Calculated properties

| Formula | Symmetry | System | Method | Remark | Result |
|---|---|---|---|---|---|
| CaTi2O4 | Cmcm | Li-on-Ti substitution (Li_{Ti}), 1 of 12 replaced | SG4 | - | electronic DOS in a window of about ±0.4 eV centered on the Fermi energy 0.369 states/eV per atom |
| Pt9Pd2Au | P4/mmm | Ni substituting for Pt (site 3 of 4), 1 in 36 | DFT-r2SCAN | - | substitutional energy -0.08 eV |
| Ca3Ni4Sn4 | I-43m | neutral antisite Ca on the Sn sublattice (Ca_{Sn}), 33-atom cell, μ_i = μ_i(pure element) | PET-OMat-S (machine-learned potential) | - | E_f 1.28 eV |
| NaHgSe | C2/m | - | DFT-HSE06 | - | formation enthalpy -0.69 eV/atom |
| Nb3WS8 | Cm | - | GFN1-xTB (tight binding) | - | electronic DOS in a window of about ±0.4 eV centered on the Fermi energy 0.750 states/eV per atom |
| ordered PbSe0.25Te0.75 | Pmmm | Bi-on-Pb substitution (Bi_{Pb}) (site 2 of 3), 1 of 16 replaced | DFT-r2SCAN | - | length of lattice vector a 4.555 angstrom; unit cell dimension b 6.453 angstrom; lattice constant c 9.113 angstrom; average of the 6 shortest interatomic distances from the doping site 3.151 angstrom; atomic volume change ΔΩ/Ω_0 -0.269 % |
| In7GaSe6S2 | P3m1 | Cd substituting for In (site 2 of 7), 1 in 21 | r²SCAN+rVV10 | doubtful: the moment doesn't fit the electron count, so bands are partly filled on this k-mesh | total spin magnetic moment of the cell 0.556 Bohr magnetons; maximum spin magnetic moment on a single atom 0.057 Bohr magnetons |
| KCaBr3 | R-3 | (10-11) surface, 12.5-Å-thick slab | TM | - | valence band maximum below the vacuum level 6.19 eV |
| In2GaAl3P6 | Pm | neutral In self-interstitial (In_{i}), 24-site supercell | DFT-r2SCAN | - | maximum change in position of a host atom 2.192 angstrom |
| YFeCrSi2 | I-4m2 | - | DFT-PBEsol | - | speed of sound (shear waves, polycrystal) 3.530 km s⁻¹; Debye characteristic temperature from elastic data 473.5 K |
| LaGa3Al | I4mm | neutral antisite La on the Al sublattice (La_{Al}), 25-site supercell | HSE12s | - | electronic DOS in a window of about ±0.4 eV centered on the Fermi energy 0.364 states/eV per atom |
| Cu2HgGeS3Te | Cm | (010) surface, 11.9-Å-thick slab | rev-vdW-DF2 | - | valence band maximum below the vacuum level 5.58 eV |